Simulation summary

polar o-ZrO2 with 6.25% of the cations replaced by Dy and 1.56% of the O sites left vacant as compensation, fully relaxed, one Zr30Dy2O63 SQS, uniform switching through the tetragonal P4_2/nmc structure by PBEsol (remark: not checked against measurements) -> energy barrier for polarization reversal 30.8 meV per formula unit, energy offset of the reversed-polarization state from the starting state, without dopant migration 14.2 meV per formula unit, spontaneous polarisation along c, taken as half the switched charge 48.8 μC cm⁻²
Gd,Si-codoped polar orthorhombic (Pca2_1) Hf0.5Zr0.5O2 with Gd on 6.25% and Si on 3.12% of the cation sites and compensating vacancies on 1.56% of the O sites, no applied stress, Zr15Hf14Gd2SiO63 quasirandom supercell (one configuration), homogeneous reversal via polar-spacer layer interchange by r2SCAN+rVV10 (remark: not checked against measurements; includes an atom's hop to another site) -> energy barrier for polarization reversal 34.1 meV per formula unit, energy offset of the reversed-polarization state from the starting state, without dopant migration 23.5 meV per formula unit, spontaneous polarisation along c, taken as half the switched charge 42.8 μC cm⁻²
polar o-Hf0.5Zr0.5O2 with 6.25% of the cations replaced by Zn and 3.12% of the O sites left vacant as compensation, fully relaxed, one Hf15Zr15Zn2O62 SQS, uniform switching through the tetragonal P4_2/nmc structure by LDA (remark: not checked against measurements) -> energy barrier for polarization reversal 29.0 meV per formula unit, energy offset of the reversed-polarization state from the starting state, without dopant migration 6.2 meV per formula unit, spontaneous polarisation along c, taken as half the switched charge 47.6 μC cm⁻²
wurtzite GaN doped with 33.3% Dy on the cation sites, 0 GPa, one Ga32Dy16N48 quasirandom supercell, spatially uniform +P to −P switching through P6_3/mmc by r2SCAN (remark: not checked against measurements) -> energy barrier for polarization reversal 269.3 meV per formula unit, energy offset of the reversed-polarization state from the starting state, without dopant migration 1.3 meV per formula unit, spontaneous polarisation along c, taken as half the switched charge 107.6 μC cm⁻²
polar orthorhombic Hf0.75Zr0.25O2 (S.G. 29, Pca21), 4.69% O site vacancies, uncompensated, no applied stress, one quasirandom Hf24Zr8O61 supercell, single-domain homogeneous reversal, Pbcm-mediated, O crossing from one side of the cation planes to the other by r2SCAN (remark: not checked against measurements) -> energy barrier for polarization reversal 151.3 meV per formula unit, energy offset of the reversed-polarization state from the starting state, without dopant migration 11.6 meV per formula unit, spontaneous polarisation along c, taken as half the switched charge 67.4 μC cm⁻²
Pca2₁ HfO2 with 3.12% Gd on cation sites and 1.56% F on anion sites, zero stress, one Hf31GdO63F SQS supercell, best unconstrained minimum-energy path found for switching 32 f.u. by r2SCAN+rVV10 (remark: not checked against measurements) -> energy barrier for polarization reversal 58.4 meV per formula unit
polar orthorhombic (Pca21) HfO2 with Al on 3.12% of the cation sites and Nb on 3.12% of the cation sites, no applied stress, Hf30AlNbO64 quasirandom supercell (one configuration), homogeneous reversal via polar-spacer layer interchange by LDA (remark: not checked against measurements) -> energy barrier for polarization reversal 107.8 meV per formula unit, energy offset of the reversed-polarization state from the starting state, without dopant migration -1.7 meV per formula unit, spontaneous polarisation along c, taken as half the switched charge 55.1 μC cm⁻²
polar o-ZrO2 with 3.12% of the cations replaced by Ca and 1.56% of the O sites left vacant as compensation, (111) film, +1% biaxial strain, Zr31CaO63 SQS cell, homogeneous polarization switching with polar and spacer layers interchanged by r2SCAN+rVV10 (remark: not checked against measurements) -> energy barrier for polarization reversal 36.4 meV per formula unit, energy offset of the reversed-polarization state from the starting state, without dopant migration 14.7 meV per formula unit, spontaneous polarisation along c, taken as half the switched charge 47.0 μC cm⁻², spontaneous polarization in the film thickness direction 27.1 μC cm⁻²
polar orthorhombic HfO2 (S.G. 29, Pca21), 1.56% O site vacancies, uncompensated, (001) film at +2% biaxial strain, Hf32O63 cell, lowest unconstrained path found for polarization reversal in 32 formula units by PBEsol (remark: not checked against measurements; the path passes a structure below both polar states; the saddle is unconfirmed; its saddle is one of uniform reversal; a path that begins at a vacancy wasn't tried) -> energy barrier for polarization reversal 27.5 meV per formula unit
wurtzite GaN with 25% Ca and 25% Hf on the cation sublattice, zero stress, one Ga24Ca12Hf12N48 SQS supercell, best unconstrained minimum-energy path found for switching 48 f.u. by LDA (remark: not checked against measurements) -> energy barrier for polarization reversal 40.3 meV per formula unit
Pca2₁ HfO2 with 12.5% Nb on cation sites and 6.25% N on anion sites, zero stress, one Hf28Nb4O60N4 SQS supercell, best unconstrained minimum-energy path found for switching 32 f.u. by r2SCAN+rVV10 (remark: not checked against measurements) -> energy barrier for polarization reversal 59.9 meV per formula unit
ZrO2:Ce in the polar orthorhombic phase at 12.5% cation substitution, the dopants filling adjacent (010) cation planes in turn, zero stress, Zr28Ce4O64 supercell, homogeneous switching with the polar and spacer layers exchanging roles by r2SCAN (remark: not checked against measurements) -> energy barrier for polarization reversal 21.3 meV per formula unit, energy offset of the reversed-polarization state from the starting state, without dopant migration 0.0 meV per formula unit, spontaneous polarisation along c, taken as half the switched charge 44.2 μC cm⁻²
Pca2_1 ZrO2:Si (6.25% of cation sites) with the dopants placed in successive adjacent cation planes perpendicular to the polar phase's c axis, stress-free Zr30Si2O64 supercell, uniform ferroelectric switching through the tetragonal phase by PBEsol (remark: not checked against measurements) -> energy barrier for polarization reversal 5.3 meV per formula unit, energy offset of the reversed-polarization state from the starting state, without dopant migration -20.7 meV per formula unit, spontaneous polarisation along c, taken as half the switched charge 46.4 μC cm⁻²
wurtzite AlN with 25% Mg and 12.5% Ta on the cation sublattice, (0001) film, -2% biaxial strain, one Al30Mg12Ta6N48 SQS, lowest-barrier unconstrained switching path found, 48 f.u. by r2SCAN (remark: not checked against measurements) -> energy barrier for polarization reversal 61.3 meV per formula unit
wurtzite Al0.75Sc0.25N with B on 8.33% of the cation sites, (0001) film at +3% biaxial strain, one quasi-random Al32Sc12B4N48 cell, uniform polarization reversal through the layered hexagonal structure by r2SCAN+rVV10 (remark: not checked against measurements) -> energy barrier for polarization reversal 116.3 meV per formula unit, energy offset of the reversed-polarization state from the starting state, without dopant migration 13.2 meV per formula unit
polar orthorhombic (Pca21) ZrO2 with Sr on 3.12% of the cation sites and compensating vacancies on 1.56% of the O sites, (111) film at 0% biaxial strain, one quasi-random Zr31SrO63 cell, uniform polarization reversal with the polar and spacer layers swapping roles by PBEsol (remark: not checked against measurements) -> energy barrier for polarization reversal 44.2 meV per formula unit, energy offset of the reversed-polarization state from the starting state, without dopant migration 21.1 meV per formula unit, spontaneous polarisation along c, taken as half the switched charge 49.6 μC cm⁻²
polar o-ZrO2 with 6.25% of the cations replaced by Yb and 1.56% of the O sites left vacant as compensation, zero stress, one Zr30Yb2O63 SQS supercell, best unconstrained minimum-energy path found for switching 32 f.u. by HSE06 on r2SCAN+rVV10 geometries (remark: not checked against measurements) -> energy barrier for polarization reversal 27.2 meV per formula unit
polar orthorhombic Hf0.5Zr0.5O2 (space group 29) with a cation-site Ce fraction of 6.25%, (001)-oriented film at 0% epitaxial strain, biaxial, one Hf15Zr15Ce2O64 special quasirandom structure, uniform switching through the t-phase by PBEsol (remark: not checked against measurements) -> energy barrier for polarization reversal 49.3 meV per formula unit, energy offset of the reversed-polarization state from the starting state, without dopant migration 2.7 meV per formula unit, spontaneous polarisation along c, taken as half the switched charge 51.6 μC cm⁻²
wurtzite AlN with 25% Zn and 25% Hf on the cation sublattice, zero stress, one Al24Zn12Hf12N48 SQS supercell, best unconstrained minimum-energy path found for switching 48 f.u. by HSE06 on r2SCAN+rVV10 geometries (remark: not checked against measurements) -> energy barrier for polarization reversal 59.3 meV per formula unit
polar o-ZrO2 with 6.25% of the cations replaced by Ni and 3.12% of the O sites left vacant as compensation, no applied stress, one quasirandom Zr30Ni2O62 supercell, single-domain homogeneous reversal, Pbcm-mediated, O crossing from one side of the cation planes to the other by HSE06 on r2SCAN+rVV10 geometries (remark: not checked against measurements) -> energy barrier for polarization reversal 166.9 meV per formula unit
wurtzite AlN doped with 8.33% La on the cation sites, (0001) film, -1% biaxial strain, Al44La4N48 SQS cell, homogeneous polarization switching via the h-BN-like structure by HSE06 on r2SCAN+rVV10 geometries (remark: not checked against measurements) -> energy barrier for polarization reversal 498.7 meV per formula unit
wurtzite GaN doped with 8.33% Sc on the cation sites, (0001) film, +1% biaxial strain, one Ga44Sc4N48 SQS, lowest-barrier unconstrained switching path found, 48 f.u. by r2SCAN+rVV10 (remark: not checked against measurements) -> energy barrier for polarization reversal 107.4 meV per formula unit
La-substituted wurtzite AlN (16.7% of all cation sites) with substitution limited to every second c-plane cation layer, lowest unconstrained ferroelectric switching pathway identified for 48 f.u., Al40La8N48 supercell, zero external stress by HSE06 on r2SCAN+rVV10 geometries (remark: not checked against measurements) -> energy barrier for polarization reversal 55.8 meV per formula unit
polar o-Hf0.5Zr0.5O2 with 6.25% of the cations replaced by La and 1.56% of the O sites left vacant as compensation, (111) film, +1% biaxial strain, Hf15Zr15La2O63 SQS cell, homogeneous polarization switching with polar and spacer layers interchanged by r2SCAN (remark: not checked against measurements) -> energy barrier for polarization reversal 41.4 meV per formula unit, energy offset of the reversed-polarization state from the starting state, without dopant migration 20.9 meV per formula unit, spontaneous polarisation along c, taken as half the switched charge 41.5 μC cm⁻²